## amorphous InGaZnO4, O atom (bonded to 1 Ga and 3 Zn; 2.84 Å from the defect) at interstitial H (charge -1; as H on metal; nearest metals Ga at 1.6 Å, Zn at 1.8 Å, Zn at 2.9 Å, Zn at 3.2 Å and Zn at 3.3 Å)
HSE06 on r2SCAN geometries results
remark: such values missed their lab check; a learned potential made the glass; the structure isn't a minimum in HSE06; usually not the lowest form at this charge
¹⁷O QCC (C_Q): -3.41 MHz